First-principles data

compound & symmetry & method & reflectance dip wavelength [nm] & reflectivity at the bottom of the spectral dip [%] \\
\hline
Au4Si & Im-3m & r2SCAN & 620 & 64 \\